Computed values

Compound, Symmetry, System, Functional, Electron band mass [mₑ]
RbLiMgS2, I-4m2, -, DFT-PBEsol, 0.28
CdSn2Br6, C2/m, -, r2SCAN+rVV10, 0.55
KNaLiSb, R3m, -, DFT-r2SCAN, 0.17
NaTaO2, P63/mmc, -, DFT (LDA), 1.31
BaSbAuTe3, P21/m, -, DFT-r2SCAN, 0.24
Cs3KLi2P2, Pm, -, DFT-HSE06, 0.24
Tl7InS4, P3m1, -, DFT-HSE06, 0.25
Na2YSbO4, P2/m, -, DFT-HSE06, 0.45
MgCd2WN4, I-42m, -, BLYP, 0.55
Mg2TeSe, P4/mmm, "(1,1) superlattice", WC, 0.23
LiLaRhSb, F-43m, -, mBEEF, 0.43
InB3N4, Pm, -, DFT-HSE06, 0.42